Computed values

(110)-oriented Heusler ScNi₂In surface, NM calculation by r2SCAN -> surface energy γ 1.44 J/m2
cubic cobalt antimony sulfide in No. 198 by r2SCAN+rVV10 -> shear modulus 96 GPa, Young's modulus of elasticity 229 GPa
(100)-oriented orthorhombic Mg₇CrTa₁₆O₄₈ surface in No. 69 by PBEsol -> surface energy γ 1.13 J/m2
(041)-oriented orthorhombic Sc₃AlSi₂ surface in No. 63 by r2SCAN+rVV10 -> surface energy γ 1.54 J/m2
orthorhombic NaNb₁₅N₁₆ in No. 42 by r2SCAN -> shear modulus 193 GPa, Young's modulus of elasticity 481 GPa
rhombohedral LaRh₃ in No. 166 by r2SCAN -> formation energy -0.55 eV per atom
ordered inverse spinel manganese orthotitanate by HSE06 -> formation energy -2.52 eV per atom [experiment: formation enthalpy = -1750 kJ/mol (tetragonal, 298 K)]
monoclinic AuAlTeS in No. 9 by r2SCAN+rVV10 -> bulk elastic modulus 29 GPa
Co8Pt in Cmcm by r2SCAN+rVV10 -> mean atomic volume 11.1 A^3/atom
tetragonal LiIn₅Te₈ in No. 111 by r2SCAN+rVV10 -> formation energy -0.51 eV per atom
monoclinic Sn₅Se₄ in No. 14 by r2SCAN+rVV10 -> formation energy -0.33 eV per atom
trigonal Cu₁₈Sc₁₇MoO₃₆ in No. 164 by r2SCANh (remark: the magnetic order is undecided) -> max. atomic moment 1.71 Bohr magnetons, magnetisation μ0M 0.04 T